Calculated properties

derived from the RPA on formation and cohesion (on PBEsol's orbitals) predicts that Ni2In3 (P-3m1) has an energy of formation of the compound per atom of indium at the RPA level of -0.37 eV.